Simulation summary

* Ta3SbSe6 [P6322, #182]: a learned potential, on slabs that it relaxed and DFT didn't area-weighted surface energy of the Wulff shape (MLIP-relaxed slabs, no DFT relaxation) 0.43 J/m², surface area share of the dominant form in the equilibrium morphology (slabs relaxed by ML potential, not DFT) 67 %, equilibrium crystal shape (ECS) flatness (slabs relaxed by ML potential, not DFT) 4.12, elongation of the equilibrium crystal shape from slabs relaxed with a machine-learned potential rather than DFT 1, Wulff shape sphericity (MLIP-relaxed slabs, no DFT relaxation) 0.67